First-principles data

We ran WC on ZrPdGa [P6̄m2, no. 187] (with the lattice vectors of NbPdGa) (remark: doubtful) and found that its electronic DOS in a window of about ±0.2 eV centered on the Fermi energy is 0.480 states/eV per atom.
We ran HSE06 on Ni5SiAs [P4/mmm] (-1% uniaxial strain along [001]) and found that its electronic DOS in a window of about ±0.2 eV centered on the Fermi energy is 0.403 states/eV per atom, its strain energy is 0.372 meV/atom and its uniaxial stress (+ tensile, − compressive) is -1.077 GPa.
We ran PBEsol on TiWGeSi₃ [P4mm, no. 99] and found that its electronic DOS in a window of about ±0.2 eV centered on the Fermi energy is 0.334 states/eV per atom, its arithmetic mean of the Voigt and Reuss shear moduli is 135.9 GPa, its VRH Young's modulus is 325.1 GPa, its C11 is 273.7 GPa, its C12 is 155.8 GPa and its C13 is 93.24 GPa.
When Ni6CoSb [P-6m2] is calculated with PBEsol+SOC, the electronic DOS in a window of about ±0.2 eV centered on the Fermi energy is 1.198 states/eV per atom, the largest single-site spin moment (m_max) is 1.865 μ_B and the largest orbital moment magnitude on any atom is 0.113 μ_B.
We ran LDA on AlBiS2 [P2/c] and found that its electronic DOS in a window of about ±0.2 eV centered on the Fermi energy is 0.125 states/eV per atom.
We ran r2SCAN+rVV10 on OsOBr₂ [Immm, no. 71] and found that its electronic DOS in a window of about ±0.2 eV centered on the Fermi energy is 0.220 states/eV per atom and its average vF is 8.156 10⁵ m/s.
When YScCuIn [F4̄3m, no. 216] is calculated with TPSS, the electronic DOS in a window of about ±0.2 eV centered on the Fermi energy is 0.884 states/eV per atom and the average vF is 2.281 10⁵ m/s.
When BaAg₂Si₂ [I4/mmm, no. 139] is calculated with r²SCAN, the electronic DOS in a window of about ±0.2 eV centered on the Fermi energy is 0.351 states/eV per atom.